Simulation summary

We ran DFT-LDA on B2PSb (R3m) and found that its theoretical minimum direct energy gap is 1.536 eV.
When RbLiH2I4 (I222) is calculated with HSE06 hybrid DFT, the theoretical minimum direct energy gap is 4.701 eV and the reciprocal of the direction-averaged inverse hole effective mass is 0.820 m0.
We ran LC-ωPBE on Sc3GaN4 (C2/m) and found that its theoretical minimum direct energy gap is 7.327 eV.
We ran DFT (PBEsol) on CaAu2SiSTe3 (Cm) and found that its theoretical minimum direct energy gap is 0.573 eV.
When CdZn3Se2Te2 (Cm) is calculated with DD-r²SCANH, the theoretical minimum direct energy gap is 1.824 eV.
We ran HSE06 hybrid DFT on GaAlSb2 (Pmm2) and found that its theoretical minimum direct energy gap is 1.338 eV.
We ran mBJ on Al3B2As5 (Imm2) ((100)-plane biaxial strain: +3%, cell clamped out of plane) and found that its theoretical minimum direct energy gap is 1.477 eV.
When NaAlGe (F-43m) is calculated with r2SCAN meta-GGA, the theoretical minimum direct energy gap is 0.712 eV.
When Ba2LaTaO6 (I4/m) is calculated with evGW0@r²SCAN, the theoretical minimum direct energy gap is 5.543 eV.
When Cu2CdTiS4 (I-42m) (-1.5% uniaxial strain along [100]) is calculated with r²SCAN50, the theoretical minimum direct energy gap is 4.809 eV.
When Rb2TeS2 (Cmc21) (+1% biaxial strain in the (001) plane) is calculated with HSE06 hybrid DFT, the theoretical minimum direct energy gap is 1.983 eV.
We ran M06 on Li2GaAlO4 (I-4) and found that its theoretical minimum direct energy gap is 6.779 eV.
When LuMoO4Cl (P-1) ((001)-plane biaxial strain: +2%, cell clamped out of plane) is calculated with HSE06 hybrid DFT, the theoretical minimum direct energy gap is 4.239 eV.
We ran DFT-LDA on SrCuTeF (P4/nmm) (uniaxial strain ∥ [100]: +1.2%) and found that its theoretical minimum direct energy gap is 1.267 eV.
When RbZnP (P63/mmc) (on the lattice of KZnP) is calculated with TM, the theoretical minimum direct energy gap is 1.263 eV.
We ran M05-2X on CsRbK2ZnSb2 (R3m) and found that its theoretical minimum direct energy gap is 3.198 eV.
We ran DFT (PBEsol) on BeZn3Se4 (P-4m2) and found that its theoretical minimum direct energy gap is 1.722 eV.
As measured, unstrained Sr3Al2O6 (Pa-3) has a band gap of 6.3 eV. We ran B3PW91 on Sr3Al2O6 (I4/mmm) ((001)-plane biaxial strain: +0.8%) and found that its theoretical minimum direct energy gap is 4.262 eV.
When Sr5CaO6 (C2/m) is calculated with HSE06 hybrid DFT, the theoretical minimum direct energy gap is 4.922 eV.
When CdInPSe (R3m) is calculated with r²SCAN+D3(BJ), the theoretical minimum direct energy gap is 0.917 eV.
We ran RS-DDH on AlBAs2 (P-4m2) ((001)-plane biaxial strain: +0.5%) and found that its theoretical minimum direct energy gap is 1.267 eV.
When In4SSeTe4 (Pm) is calculated with HISS, the theoretical minimum direct energy gap is 0.529 eV.
We ran evGW0@r²SCAN on Cd4Hg2S3TeSe2 (Cm) (-2.4% biaxial strain in the (001) plane) and found that its theoretical minimum direct energy gap is 0.677 eV.
When Cu2AlGaS4 (I-4) is calculated with RS-DDH+SOC, the theoretical minimum direct energy gap is 2.582 eV.